Crystal	Symmetry	Case	Method	Relaxed d_1,2 (top layer = 1) [Å]	Relaxed d_2,3 (top layer = 1) [Å]	Relaxed d_3,4 (top layer = 1) [Å]
nickel	Fm-3m, #225	suspended (100)-oriented film, 1.73 nm in thickness,, 10 atomic layers	GGA-PBEsol	1.671	1.745	1.738
Cu2Al3	P-3m1	free-standing 0.82 nm thick (11-20) film, 4 atomic layers	r²SCAN	2.087	2.099	2.087